Calculations on SSe3Zn4 (space group #156) (-1.5% isotropic strain within the (0001) plane) with r2SCAN yield a lowest Γ-point phonon frequency excluding acoustic modes (imaginary reported as negative) of 44.26 1/cm, an average high-frequency dielectric constant of 6.075 and a mean long-wavelength refractive index of 2.465.
With HSE06, we obtain for BeNaSb (space group #129) a lowest Γ-point phonon frequency excluding acoustic modes (imaginary reported as negative) of 27.13 1/cm.
With AM05, we obtain for Br2K (space group #12) a lowest Γ-point phonon frequency excluding acoustic modes (imaginary reported as negative) of 26.07 1/cm.
Calculations on Mo3S3Se2Te (space group Cm) (-0.75% biaxial strain in the (001) plane) with MACE-MPA-0+D3(BJ) (machine-learned potential) yield a lowest Γ-point phonon frequency excluding acoustic modes (imaginary reported as negative) of 98.26 1/cm.
With PET-OMat-S (machine-learned potential), we obtain for FeGa2Te4 (space group #111) (remark: not the ground state) a lowest Γ-point phonon frequency excluding acoustic modes (imaginary reported as negative) of 51.53 1/cm.
Calculations on Cu3V (space group #225) with HSEsol yield a lowest Γ-point phonon frequency excluding acoustic modes (imaginary reported as negative) of 185.6 1/cm.
Calculations on Mo3Co (space group Pm-3n) (on the lattice of Mo3Al) with EAM (force field) yield a lowest Γ-point phonon frequency excluding acoustic modes (imaginary reported as negative) of 132.1 1/cm.
Calculations on CPbSi (space group #164) with PET-OMat-S (machine-learned potential) yield a lowest Γ-point phonon frequency excluding acoustic modes (imaginary reported as negative) of -37.03 1/cm.